Simulation summary

Formula  Theory  Remark  Allen–Feldman κ at 600 K [W/mK]
amorphous Ge38As31Te31  r2SCAN+rVV10  a learned potential made the glass; this method failed its lab check; its conductivities tend to be low  0.173